First-principles data

Crystal; System; Method; Remark; Result
amorphous In-Ga-Zn oxide (In:Ga:Zn = 2:3:1); "Zn atom (bonded to 3 O; to 4 O without the defect; 2.53 Å from the defect) at an O vacancy holding one H (charge -1; as H on metal; the missing O was bonded to 2 In, 1 Ga and 1 Zn; nearest metals In at 1.5 Å, In at 1.8 Å, In at 2.6 Å, In at 2.8 Å and Ga at 3.4 Å)"; r2SCAN meta-GGA; "such values missed their lab check; a learned potential made the glass; metals trap two of the electrons, and in HSE06 such forms are almost never as stable as charge +1"; "quadrupole coupling C_Q of ⁶⁷Zn 50.2 MHz; field-gradient asymmetry η 0.55"
tetragonal SnO2 (P42/mnm) doped with 8.6×10²⁰ cm⁻³ Cl (1.56% of the O sites); neutral dopants in a periodic supercell, undoped r2SCAN lattice parameters, C2v site symmetry, without SOC; HSE06 on r2SCAN geometries; "not checked against measurements; another form is close in energy, and other methods may prefer it"; "band velocity relative to the undoped band's (corrected for the array's band folding, at the Fermi surface) 1.01; spectral weight kept by the unfolded band (at the Fermi surface) 98 %; share of the band on Cl (at the Fermi surface) 0.9 %; share of the band on the replaced atom before doping (at the Fermi surface) 0.7 %"